GaN, Be-on-Ga substitution neighboring an In-on-Ga substitution, charge -1, atom: Be with 4 N at 1.78 to 1.85 Å, part of the defect by r²SCAN ΔSCF (remark: such values missed their lab check, which had only other elements) => Be 1s XPS chemical shift vs. Be on the Ga site (q = -1) -0.08 eV